Computed values

Crystal & Space group & System & Method & Static permittivity, as AMSET was given it & Polar phonon's effective energy [meV] \\
\hline
NbHS2 & P63/mmc & temperature: 300, bands: hse06, carriers: holes, doping: 19 & phonons at Γ and the response to a field (r2SCAN+rVV10) & 10.1 & 51 \\
Li2MgH4 & Fd-3m & temperature: 600, bands: hse06, carriers: holes, doping: 21 & phonons at Γ and the response to a field (r2SCAN) & 10.4 & 124 \\
zincblende CdS & F-43m & - & phonons at Γ and the response to a field (r2SCAN) & 9.1 & 36 \\
BeO & Pbca & temperature: 300, bands: hse06, carriers: holes, doping: 19 & phonons at Γ and the response to a field (r2SCAN) & 6.8 & 134 \\